Calculated properties

Ni2AuZn (space group P4/mmm, No. 123), at 2.5 GPa by HSE06 (remark: doubtful: the cell isn't fully relaxed) → electronic DOS in a window of about ±0.2 eV centered on the Fermi energy 0.293 states/eV per atom, spin polarisation of the electronic states near the Fermi level -41.17 %, largest single-site spin moment (m_max) 0.507 μB
Au2Ag6Bi (space group Immm, No. 71), at 6 GPa by r2SCAN-L (remark: doubtful: the k-mesh, or the interpolation on it, may be too coarse) → electronic DOS in a window of about ±0.2 eV centered on the Fermi energy 0.242 states/eV per atom